- Al2Cu [P-3m1]: GGA-PBE DOS near E_F (about ±0.2 eV) 0.248 states/eV per atom